{"compound": "Ag5Cu2Au", "space_group": "Pmm2", "method": "mBEEF", "density of states within about 0.4 eV of the Fermi level [states/eV per atom]": 0.269}
{"compound": "Nb3MoRu (010)", "space_group": "Cmcm", "system": "16.1 Å film", "method": "r²SCAN+SOC", "work function [eV]": 4.0}
{"compound": "Mn2GeI6", "system": "neutral Mn vacancy in a sheet, 36-atom cell", "method": "r²SCAN", "remark": "not the ground state", "work function [eV]": 6.0}
{"compound": "Hf4InGeN2", "space_group": "P-6m2", "system": "neutral In vacancy, 32-atom cell", "method": "r²SCAN", "density of states within about 0.4 eV of the Fermi level [states/eV per atom]": 0.402}
{"compound": "Pt7Cu", "space_group": "Fm-3m", "system": "Na replacing Cu, 1 in 4", "method": "r²SCAN", "lattice constant a [Å]": 7.823, "mean distance from the doped site to its 12 nearest neighbours [Å]": 2.799, "change in volume per atom [%]": 0.685}
{"compound": "Ti5IrGa2 (100)", "space_group": "I4/mmm", "system": "6.8 Å film", "method": "r²SCAN", "density of states within about 0.2 eV of the Fermi level [states/eV per atom]": 1.269}
{"compound": "ordered Hg0.25Zn0.75S0.25Se0.75 (010)", "space_group": "Cm", "system": "6.0 Å film", "method": "EV93", "ionization energy [eV]": 5.3}
{"compound": "MnCo2Ga8 (110)", "space_group": "Cmmm", "system": "12.8 Å film", "method": "HSE06", "density of states within about 0.2 eV of the Fermi level [states/eV per atom]": 0.314, "spin polarisation near the Fermi level [%]": 15.70, "largest spin moment on one atom [μB]": 3.381}
{"compound": "Zn2SiO4 phase II", "system": "As replacing Zn, 1 in 8", "method": "SOGGA", "remark": "doubtful: it includes the strain energy of another functional's geometry", "substitution energy [eV]": 3.7}
{"compound": "Ba2Rh3PdSb4", "space_group": "P-4m2", "method": "HISS", "density of states within about 0.4 eV of the Fermi level [states/eV per atom]": 0.424}
{"compound": "SrFe2OSe2", "space_group": "Pmmn", "system": "Na replacing Sr, 1 in 4", "method": "r²SCAN+rVV10", "remark": "not the ground state; doubtful: it includes the strain energy of another functional's geometry", "substitution energy [eV]": 2.6}
{"compound": "Ca2RuRhO6 (110)", "space_group": "C2/m", "system": "11.9 Å film", "method": "PBEsol", "net magnetic moment [μB/atom]": 0.1}
{"compound": "Zr2Ir2CoNiAl2", "space_group": "P-4m2", "system": "Cu replacing Ni, 1 in 4", "method": "optB88-vdW", "remark": "doubtful", "net spin moment of the cell [μB]": 4.435}
{"compound": "Au2Zn2Al", "space_group": "P2/c", "system": "Ge replacing Al, 1 in 6", "method": "AM05", "density of states within about 0.4 eV of the Fermi level [states/eV per atom]": 0.284}
{"compound": "CoPS", "space_group": "P21/c", "system": "(001) surface, 13.3 Å film", "method": "r²SCAN", "electron affinity [eV]": 5.0}
{"compound": "Fe2Ni5", "space_group": "C2/m", "method": "LDA", "calculated band gap [eV]": 0.0}